Calculated properties

(1 0 -1)-oriented Ge2S8Sr9 surface (No. 3) by r2SCAN → surface energy per unit area 0.45 J/m^2
(3 1 0)-oriented Al3HO5 surface (No. 9), another cut by r2SCAN (remark: may be polar) → surface energy per unit area 1.78 J/m^2
LaCoSi3 (I4mm), (101) surface, no spin by r2SCAN → surface energy per unit area 1.44 J/m^2
(2 0 1)-oriented CoFeSi2 surface (No. 4) by r2SCAN → surface energy per unit area 2.20 J/m^2
(-3 1 2)-oriented Nb2Se9 surface (No. 2) by r²SCAN+rVV10 → surface energy per unit area 0.19 J/m^2
(0 0 1)-oriented Be2MgTe5Zn2 surface (No. 119) by r2SCAN → surface energy per unit area 0.46 J/m^2
MgHg3S4 (I-42m), (001) surface by r2SCAN → surface energy per unit area 0.22 J/m^2
Ca13Bi3Se4I9 (R3), (02-21) surface by r2SCAN → surface energy per unit area 0.28 J/m^2
Ni7CuSi16 (Fm-3m), (110) surface, no spin by r2SCAN → surface energy per unit area 1.16 J/m^2
(1 1 0)-oriented B2O6S surface (No. 12) by r²SCAN+rVV10 → surface energy per unit area 0.16 J/m^2
(1 2 1)-oriented Cl4CuNd surface (No. 88) by r²SCAN+rVV10 → surface energy per unit area 0.36 J/m^2
(1 0 0)-oriented AlGa2Mn5 surface (No. 139) by r2SCAN → surface energy per unit area 1.48 J/m^2
(01-13)-oriented AlAu2O2 surface (No. 164) by r2SCAN → surface energy per unit area 1.17 J/m^2
(01-12)-oriented B2CN3NdTh surface (No. 155) by r2SCAN → surface energy per unit area 1.41 J/m^2
(1 1 0)-oriented ordered AcGa0.5Al0.5O3 surface (No. 123) by r2SCAN → surface energy per unit area 1.53 J/m^2
(1 1 1)-oriented BNbW surface (No. 63) by r2SCAN → surface energy per unit area 3.27 J/m^2